First-principles data

Hf3CoC (space group Cmcm) by r2SCAN meta-GGA -> mean Bader effective charge QB of Hf 1.41 e, mean Bader effective charge QB of Co -2.00 e, mean Bader effective charge QB of C -2.23 e
Fe2Pd6Al (space group Fmmm) by r2SCAN meta-GGA -> mean Bader effective charge QB of Fe 0.78 e, mean Bader effective charge QB of Pd -0.59 e, mean Bader effective charge QB of Al 1.96 e